r2SCAN meta-GGA gives Sc₆MnNi (P2₁/m) an average volume per atom of 21 Å³/atom. r2SCAN+rVV10 predicts that Ga2TeF4 (P21) has a theoretical density of 4.95 g/cm³, a signed distance to the hull of all other phases (positive above) of 56 meV/atom and a crystal binding energy relative to isolated atoms of 4.01 eV atom⁻¹. r2SCAN meta-GGA gives the (101̄1) face of CuReN₂ (P6₃/mmc) (remark: may be polar) a surface energy γ of 2.6 J/m^2. r2SCAN meta-GGA gives YZrIrO₆ (P2/c) a theoretical density of 7.25 g/cm³, a signed distance to the hull of all other phases (positive above) of 69 meV/atom and a crystal binding energy relative to isolated atoms of 6.37 eV atom⁻¹. r2SCAN+rVV10 predicts that In₅As₃N₂ (P2₁) (without spin polarization) has an average volume per atom of 23 Å³/atom. r2SCAN meta-GGA gives Ga₅Ge₂ (C2/m) a computed band-gap energy of 0.8 eV. GGA-PBEsol predicts that the (130) surface of CrTi2N3 (Immm) has an electron work function of 3.3 eV. r2SCAN meta-GGA gives In₂MoO₆ (C2/c) a net spin moment of 0.0 Bohr magnetons per atom. r2SCAN+rVV10 gives CdIn₂SnBi₄ (I4̄2m) a net spin moment of 0.0 Bohr magnetons per atom. r2SCAN meta-GGA gives MgReN₃ (Cc) a computed band-gap energy of 2.1 eV. r2SCAN+rVV10 predicts that HfSe₂S (P2₁/m) has an average volume per atom of 22 Å³/atom. r2SCAN meta-GGA gives the (0001) surface of HfTa2C2 (R-3m) an electron work function of 5.0 eV. r2SCAN+U predicts that InVO₃ (P1̄) has a theoretical density of 6.04 g/cm³ and a signed distance to the hull of all other phases (positive above) of 34 meV/atom. r2SCAN+U gives GdNi₃O₆ (P2₁/c) a G of 53 GPa and a Young's modulus of 136 GPa. r2SCAN+U gives NiIn₂O₅ (P2₁/c) an average volume per atom of 12 Å³/atom. r2SCAN+rVV10 predicts that MgAuAs (Pnma) has a G of 28 GPa and a Young's modulus of 76 GPa. r2SCAN+rVV10 predicts that RuSiO₆ (P1̄) (remark: the magnetic order is undecided) has a net spin moment of 0.1 Bohr magnetons per atom. r2SCAN+rVV10 predicts that Cr₂WSe₅ (P3m1) (remark: the magnetic order is undecided) has a max. atomic moment of 2.87 μB, a saturation magnetic polarisation Js of 0.43 T and a magnetic energy difference ΔE = E_other − EFM (lowest-energy other order) of 0.0 meV per magnetic atom. r2SCAN+rVV10 gives YZrAsS₅ (P2₁2₁2₁) a formation enthalpy of -1.5 eV atom⁻¹. r2SCAN+U gives lithium iron arsenate (Pc) a formation enthalpy of -1.7 eV atom⁻¹. HSE06 hybrid DFT gives K₂LiIrH₆ (P3̄m1) a computed band-gap energy of 4.6 eV. the RPA on formation and cohesion (on r2SCAN's orbitals) predicts that ordered Ta₀.₅Nb₀.₅WS₄ (Pmm2) has a RPA cohesive energy of 5.48 eV atom⁻¹ and a random-phase-approximation (RPA) formation energy of -1.00 eV atom⁻¹. r2SCAN+U gives KCoO₂ (I4̄2d) a G of 28 GPa and a Young's modulus of 73 GPa. r2SCAN meta-GGA predicts that Ca₄SnBi₄ (R3m) has an average volume per atom of 34 Å³/atom.